Computed values

Y2FeZn [P4/mmm] / r2SCAN meta-GGA / reflectance dip wavelength: 570 nm / reflectivity at the dip wavelength: 37 %
CrB-type ThPt / r2SCAN meta-GGA / reflectance dip wavelength: 440 nm / reflectivity at the dip wavelength: 37 %
Mg6Ni2Sn [Immm, #71] / r2SCAN meta-GGA / reflectance dip wavelength: 570 nm / reflectivity at the dip wavelength: 63 %
Ba2Au4SnBi3 [P-4m2, #115] / r²SCAN+rVV10 / reflectance dip wavelength: 440 nm / reflectivity at the dip wavelength: 48 %
YZnIn [P6_3mc, #186] / r2SCAN meta-GGA / reflectance dip wavelength: 410 nm / reflectivity at the dip wavelength: 46 %
La3Pd2Zn2Si4 [Immm, #71] / r2SCAN meta-GGA / reflectance dip wavelength: 650 nm / reflectivity at the dip wavelength: 45 %
CuAl6Si2 [P-62m] / r2SCAN meta-GGA / reflectance dip wavelength: 580 nm / reflectivity at the dip wavelength: 70 %
Mg3CuAl3Si2 [P-62m] / r2SCAN meta-GGA / reflectance dip wavelength: 560 nm / reflectivity at the dip wavelength: 57 %
Ca2Mg3Pt2Sn [Cm, #8] / r2SCAN meta-GGA / reflectance dip wavelength: 410 nm / reflectivity at the dip wavelength: 46 %
Sc5PdCu4 [P4/mmm, #123] / r2SCAN meta-GGA / reflectance dip wavelength: 460 nm / reflectivity at the dip wavelength: 26 %
Y3RhGa3Sn2 [P-62m, #189] / r2SCAN meta-GGA / reflectance dip wavelength: 430 nm / reflectivity at the dip wavelength: 48 %
AgAu2Zn8 [Immm, #71] / r2SCAN meta-GGA / reflectance dip wavelength: 480 nm / reflectivity at the dip wavelength: 64 %
NaCl-type americium nitride / r2SCAN meta-GGA / reflectance dip wavelength: 600 nm / reflectivity at the dip wavelength: 19 %
Y3Pd2PtIn3 [P-62m, #189] / r2SCAN meta-GGA / reflectance dip wavelength: 400 nm / reflectivity at the dip wavelength: 42 %
cubic barium ruthenate / r2SCAN meta-GGA / reflectance dip wavelength: 710 nm / reflectivity at the dip wavelength: 5 %
SrPdCuSb2 [I-4m2, #119] / r2SCAN meta-GGA / reflectance dip wavelength: 560 nm / reflectivity at the dip wavelength: 44 %
TaNiIrPt [I-4m2, #119] / r2SCAN meta-GGA / reflectance dip wavelength: 710 nm / reflectivity at the dip wavelength: 47 %
Nb4ZnC3 [P6_3/mmc, #194] / r2SCAN meta-GGA / reflectance dip wavelength: 670 nm / reflectivity at the dip wavelength: 54 %
ScNiRhGa [F-43m, #216] / r2SCAN meta-GGA / reflectance dip wavelength: 570 nm / reflectivity at the dip wavelength: 40 %
NbVRh2 [P4/mmm, #123] / r2SCAN meta-GGA / reflectance dip wavelength: 690 nm / reflectivity at the dip wavelength: 59 %
Ti2Ni-type Mg2Pd / r2SCAN meta-GGA / reflectance dip wavelength: 460 nm / reflectivity at the dip wavelength: 57 %
Ca2MgCu3As4 [P-4m2, #115] / r2SCAN meta-GGA / reflectance dip wavelength: 720 nm / reflectivity at the dip wavelength: 29 %
YAg2Al3 [P6/mmm, #191] / r2SCAN meta-GGA / reflectance dip wavelength: 400 nm / reflectivity at the dip wavelength: 55 %
Y4PS3 [Cmmm, #65] / r2SCAN meta-GGA / reflectance dip wavelength: 490 nm / reflectivity at the dip wavelength: 5 %
MgTaNi4 [F-43m] / r2SCAN meta-GGA / reflectance dip wavelength: 560 nm / reflectivity at the dip wavelength: 51 %
Tb2MnGa6 [Fm-3m, #225] / r2SCAN meta-GGA / reflectance dip wavelength: 420 nm / reflectivity at the dip wavelength: 52 %
CaNi2Sn2 [I4/mmm] / r2SCAN meta-GGA / reflectance dip wavelength: 630 nm / reflectivity at the dip wavelength: 38 %
Ca2Cu3AuAs4 [P-4m2, #115] / r2SCAN meta-GGA / reflectance dip wavelength: 580 nm / reflectivity at the dip wavelength: 39 %
SrCu5Ge2 [Immm, #71] / r2SCAN meta-GGA / reflectance dip wavelength: 390 nm / reflectivity at the dip wavelength: 36 %
La2Pd4SnSi3 [P-4m2, #115] / r2SCAN meta-GGA / reflectance dip wavelength: 400 nm / reflectivity at the dip wavelength: 31 %
SrLaAuSn [F-43m, #216] / r2SCAN meta-GGA / reflectance dip wavelength: 720 nm / reflectivity at the dip wavelength: 48 %
Mg4Ag4Zn3 [I4/mmm] / r2SCAN meta-GGA / reflectance dip wavelength: 660 nm / reflectivity at the dip wavelength: 73 %